## m-HfO2, complex formed by an interstitial hydrogen atom and an interstitial fluorine atom (H(i)–F(i)), charge -1, spin 1/2, about C1 symmetry, nucleus: O with 4 Hf at 2.14 to 2.27 Å, 2.15 Å from the atom with the most spin
r2SCAN on HSE06 geometries results
remark: this charge is never the stable one; in a test radical the isotropic part was over 25% off the all-electron value
¹⁷O hyperfine coupling (A_xx + A_yy + A_zz)/3: -6.65 MHz
electron–nuclear dipolar coupling constant T for ¹⁷O (A∥ = A_iso + 2T): -6.33 MHz

## α-quartz SiO2 (#154), complex formed by an interstitial copper atom and a substitutional carbon impurity at the oxygen site (Cu(i)–C(O)), charge +1, spin 1, about C1 symmetry, nucleus: O with 2 Si at 1.65 to 1.66 Å and 1 Cu at 2.11 Å, 3.56 Å from the atom with the most spin
r2SCAN on HSE06 geometries results
remark: the ground state is unsure; in a test radical the isotropic part was over 25% off the all-electron value
¹⁷O hyperfine coupling (A_xx + A_yy + A_zz)/3: -5.69 MHz
electron–nuclear dipolar coupling constant T for ¹⁷O (A∥ = A_iso + 2T): -1.56 MHz